Calculated properties

## Hf3TiP4 (P3m1)
TM results
V/N: 17.0 Å³ per atom

## Ti2Os3P2 (R3m)
HSE06 hybrid DFT results
crystal density: 12.09 g/cm³
average distance from each atom to its closest neighbor: 2.479 Å
lattice constant a: 4.119 Å
unit-cell parameter c: 20.43 Å
mean radius of the first coordination shell around the osmium site: 2.675 Å

## Hf2Zr3NbN6 (P-6m2)
DFT (PBEsol) results
lowest zone-center optical phonon frequency (negative if imaginary): 66.70 cm-1
basal-plane ρ_e-ph at room temperature: 58.73 μΩ cm
phonon-limited resistivity along the c axis at room temperature: 17.06 μΩ cm
electron-phonon coupling constant λ: 0.503
mean free path of electrons at room temperature: 5.628 nm

## Pb2CdSn3S6 (C2/m)
HSEsol results
calculated band gap: 0.69 eV

## LaIrGe2Sn (I4mm)
PET-OMat-S (machine-learned potential) results
elastic stiffness c44: 23.48 GPa
Hill-averaged Poisson ratio: 0.336
polycrystalline P-wave velocity: 3.934 km s⁻¹
shear sound speed (polycrystalline): 1.955 km s⁻¹
Debye temperature derived from elastic moduli: 232.6 K

## Zr2ZnN (R-3m)
r2SCAN meta-GGA results
ρ_0λ within the basal plane: 13.83 10⁻¹⁶ Ω m²
out-of-plane (c-axis) ρλ product: 21.12 10⁻¹⁶ Ω m²

## Mo7Ge (Pm-3)
DFT (PBEsol) results
lowest zone-center optical phonon frequency (negative if imaginary): 115.8 cm-1
electron-phonon coupling constant λ: 0.932
mean free path of electrons at room temperature: 2.240 nm

## AgLiCdSiS4 (I-4)
HSE06 hybrid DFT results
electron effective mass: 0.27 m_e

## LiYS2 (I4_1/amd), -1.6% equibiaxial strain in (001)
DFT (PBEsol) results
E_strained − E_unstrained: 6.011 meV atom⁻¹
mean biaxial stress (tension positive): -3.143 GPa

## ZrNiCuAl (F-43m)
HSEsol results
calculated band gap: 0.00 eV

## K2Al2Se3S (P1)
PET-MAD-S 1.6 (machine-learned potential) results
shear sound speed (polycrystalline): 1.652 km s⁻¹
Debye temperature derived from elastic moduli: 170.7 K

## half-Heusler TiIrAs (F-43m), +1% biaxial strain in the (001) plane
r2SCAN meta-GGA results
crystal density: 10.08 g/cm³
average distance from each atom to its closest neighbor: 2.564 Å
shortest center-to-vertex distance in the As coordination polyhedron: 2.564 Å
maximum first-shell As–neighbour separation r_max: 2.564 Å
perpendicular strain ε_⊥ along the (001) normal: -1.155 %

## CaIrN (P4_2/mmc)
r2SCAN meta-GGA results
V/N: 16.0 Å³ per atom

## CsInF2Cl2 (P4/mmm)
mBJ results
calculated E_g (direct): 5.680 eV

## FrRbAg2TeSe (C2/m)
HISS results
electron effective mass: 0.15 m_e

## Cs3Au2I (Immm)
DFT-LDA results
V/N: 45.0 Å³ per atom